Calculated properties

According to HSE06, HfThCl8 (space group I-4m2) (+1.5% biaxial strain in the (110) plane, other dimensions held) has a computed band gap of 4.63 eV.

At the PBEsol+DMFT level, HfCo$_{2}$Sc (space group Fm$\bar{3}$m, No. 225) shows a computed band gap of 0.00 eV.

According to HSE06, Co2AgAl (space group P3m1) (-1% uniaxial strain along [1-100]) has a computed band gap of 0.00 eV.

According to HSE06+D3(BJ), Sn$_{2}$SSe$_{3}$ (space group Pmn2$_{1}$, No. 31) has a computed band gap of 1.26 eV.

According to HSE06, CuKO (space group I4/mmm, No. 139) (ε$_{biax}$ = +1.5% in the (001) plane) has a computed band gap of 2.79 eV.

According to DD-r2SCANH, AlInSe$_{3}$ (space group Cc, No. 9) has a computed band gap of 2.56 eV.

According to MGGAC, InAsO$_{4}$ (space group I$\bar{4}$, No. 82) (in the InPO$_{4}$ lattice) has a computed band gap of 3.97 eV.

At the HISS level, BaNi2Ge2O7 (space group I4/mmm) (remark: not the ground state) shows a computed band gap of 2.99 eV.